PtNiAl2 in I4/mmm, (100) surface, 4.1 Å film; GGA-PBEsol; density of electronic states g(E) within roughly 0.2 eV on either side of the Fermi level 0.575 states/eV per atom
PtPdSi₂(010) surface in No. 11, thickness t = 7.1 Å; GGA-PBE; surface energy 1.37 J m⁻²
Ba2RuSnO6 in P4/mmm, Cr substituting for Sn, 1 in 4; GGA-PBEsol (remark: doubtful); total spin moment per cell 3.717 Bohr magnetons
CdS in No. 119, neutral S self-interstitial, 32-atom supercell at -0.5% (001) epitaxial strain; GGA-PBE; maximum host-atom displacement Δr_max 1.094 Å
Ge₂Sb₂Se₂TeS₂ in No. 8; DFT-LDA; volume 24.8 Å³/atom
MgBe₂As₂ in No. 164; GGA-PBEsol; computed largest eigenvalue gap in the neighborhood of the Fermi level 0.331 eV; computed HOMO-LUMO gap 0.331 eV
HAlO2 in Pa-3, N substituting for O, 1 in 16; r²SCAN; a 4.785 Å; average distance from the dopant atom to the nearest neighboring atom 1.406 Å; relative change in volume per atom 1.873 %
InSb-I, Pb atom occupying an In lattice site, 1/16 substitution; PET-OMat-S (machine-learned potential); substitution energy E_sub 0.65 eV
SnGeSi₄(010) surface in No. 44, d_slab = 8.0 Å, hydrogen termination; DFT-LDA; computed minimum direct energy gap 0.891 eV
BiSbN₂F₂ in No. 15, ultrathin sheet, 2L; DFT-LDA; energy of cleavage 0.42 J m⁻²
Sn₂Si₃CGe₄ in No. 44, In atom occupying a Si lattice site (site 3 of 3), 1/9 substitution; DFT-LDA (remark: doubtful: it includes the strain energy of another functional's geometry); substitution energy E_sub 0.52 eV
IrRu in C2/m; GGA-PBEsol; volume 13.7 Å³/atom
Sc₂AlN₃ in No. 36; GGA-PBEsol (remark: without LO-TO splitting); highest phonon wavenumber at q = 0 (without LO–TO splitting) 711 cm⁻¹
orthorhombic FeS₂, Cl atom occupying a S lattice site, (001)-oriented, in-plane biaxial strain of +2%, 1 of 16 sites doped; GGA-PBE; computed largest eigenvalue gap in the neighborhood of the Fermi level 0.275 eV; computed HOMO-LUMO gap 0.087 eV
FeS, Au substituting for Fe in a sheet, 25% Au; GGA-PBE; E_vac − EF 4.60 eV
YInTeSe(11-20) surface in No. 160, thickness t = 8.4 Å; GGA-PBEsol; avg. NN distance rNN 2.862 Å; vertical distance between the film's topmost and bottommost nuclei 6.719 Å; shortest interatomic contact 2.697 Å